DFT results

formula, case, functional, smallest eigenvalue of the on-site force-constant matrix of Cu [eV/Å²], middle eigenvalue of the on-site force-constant matrix of Cu [eV/Å²], on-site spring constant k_max of copper in the direction of greatest stiffness [eV/Å²]
α-Ga₂O₃, "Cu substituting for Ga (CuGa), charge q = 0, 2S = 2", HSE, 18.1, 20.1, 20.1